## H diffusion along the coincidence interface of Mo(110) with Ti-terminated TiN(111), surface cell ratio 14:13, misorientation 0.8°, ε1 = 0.2% and ε2 = -2.7% in TiN
PBEsol results
remark: the same calculation in r2SCAN missed its lab check; an idealized interface
energy of the substitutional H above the most stable state of H there: 2.59 eV
energy of the interstitial H above the most stable state of H there: 0.00 eV

## diffusion of H in the plane of the coincidence interface of Cu(111) with Si-terminated 3C-SiC(111), surface cell ratio 13:9, misorientation 13.9°, ε1 = -1.4% and ε2 = -1.4% in SiC
PBEsol results
remark: the same calculation in r2SCAN missed its lab check; an idealized interface
energy of the substitutional H above the most stable state of H there: 0.70 eV
energy of the interstitial H above the most stable state of H there: 0.00 eV

## H diffusion along the coincidence interface of Rh(111) with Ta-terminated WC-type TaN(0001), matched at 16:13 surface cells, rotated by 13.9°, TaN strained by 1.5% and 1.5%
r²SCAN results
remark: this method missed its lab check; an idealized interface
energy of the substitutional H above the most stable state of H there: 1.41 eV
energy of the interstitial H above the most stable state of H there: 0.00 eV

## H diffusion along the (11-21)[1-100] symmetric tilt grain boundary in hcp Ru
RPBE results
remark: the same calculation in r2SCAN missed its lab check
energy of the substitutional H above the most stable state of H there: 1.40 eV
energy of the interstitial H above the most stable state of H there: 0.00 eV

## H diffusion along the coincidence interface of Cu(111) with Ru(0001), matched at 13:12 surface cells, rotated by 16.1°, Ru strained by -2.7% and -2.7%
PBEsol results
remark: the same calculation in r2SCAN missed its lab check; an idealized interface
energy of the substitutional H above the most stable state of H there: 0.10 eV
energy of the interstitial H above the most stable state of H there: 0.00 eV

## H diffusion along the coincidence interface of Ru(0001) with N-terminated wurtzite AlN(000-1), surface cell ratio 4:3, misorientation 30°, ε1 = 0.5% and ε2 = 0.5% in AlN
r²SCAN results
remark: this method missed its lab check; an idealized interface
energy of the substitutional H above the most stable state of H there: 0.62 eV
energy of the interstitial H above the most stable state of H there: 0.00 eV

## interphase-boundary diffusion of H along coincidence-matched Cu(111)/N-terminated WC-prototype TaN(0001), surface cell ratio 4:3, misorientation 30°, ε1 = -0.6% and ε2 = -0.6% in TaN
r²SCAN results
remark: this method missed its lab check; an idealized interface
energy of the substitutional H above the most stable state of H there: 0.00 eV
energy of the interstitial H above the most stable state of H there: 0.56 eV

## H diffusion in the Σ9 symmetric tilt grain boundary of fcc Ir with (221) boundary plane and [11̄0] tilt axis
PBEsol results
remark: the same calculation in r2SCAN missed its lab check
energy of the substitutional H above the most stable state of H there: 1.41 eV
energy of the interstitial H above the most stable state of H there: 0.00 eV